Computed values

r2SCAN gives the (001) YMoN₃ surface [C2/c, monoclinic] (thickness t = 5.8 Å) an IP of 5.4 eV.
HLE17 predicts that the (010) BeZnS₂ surface [Pmn2₁, orthorhombic] (thickness t = 7.2 Å) has an IP of 7.5 eV.
r2SCAN predicts that the (110) In₂SeS surface [Pmn2₁, orthorhombic] (thickness t = 3.8 Å) has an IP of 5.8 eV.
r2SCAN+D4 predicts that the (010) SrCaZnAs₂ surface [Cmc2₁, orthorhombic] (thickness t = 8.2 Å) has an IP of 2.6 eV.
TASK predicts that a freestanding sheet of TaVMo₂O₁₁ [R3m, rhombohedral] (thickness 1 layer) (remark: doubtful) has an IP of 9.3 eV.
r2SCAN+D3(BJ) gives a freestanding sheet of At [Cmce, orthorhombic] (3 ML) an IP of 5.8 eV.
HSEsol predicts that the (010) BaMg₂S₃ surface [Immm, orthorhombic] (thickness t = 12.9 Å) has an IP of 5.4 eV.
HISS gives the (100) In₃Ga₂As₃Sb₂ surface [Imm2, orthorhombic] (thickness t = 4.3 Å) an IP of 5.3 eV.
HSE06 gives the (010) surface of Ga2AlB2P5 [Cm] (7.1 Å film) an IP of 5.9 eV.
r2SCAN+SOC gives a sheet of Hf3TiS8 [R-3m] (3 layers) an IP of 6.4 eV.
LDA gives a Se-on-S substitution (SeS) in a sheet of YZnPS (site fraction 1/8) an IP of 6.3 eV.
PBEsol predicts that the (010) InGaAl₃As₅ surface [Cm, monoclinic] (thickness t = 8.1 Å) has an IP of 5.2 eV.